{"formula": "CdZn6S7", "sg": "No. 5", "case": "neutral missing Zn atom (site 3 of 3), 28-atom cell, from the pure elements", "xc": "r2SCAN+D3(BJ)-ATM", "remark": "doubtful: it includes the strain energy of another functional's geometry", "defect formation enthalpy ΔH_f [eV]": 4.71}
{"formula": "Mo5CuAl2", "sg": "No. 115", "case": "neutral Cu on the Al site, 32-atom cell, from the pure elements", "xc": "MACE-MPA-0 (machine-learned potential)", "defect formation enthalpy ΔH_f [eV]": 1.29}